Computed values

DD-PBE0 on HSE06 geometries run on MgO (magnesium monoxide), substitutional Mn on the Mg site, q = +1, S = 2, ~D4h symmetry finished: total spin-up minus spin-down population of the Mg atoms = 0.01 electrons, total spin-up minus spin-down population of the Mn atoms = 3.79 electrons, total spin-up minus spin-down population of the O atoms = 0.20 electrons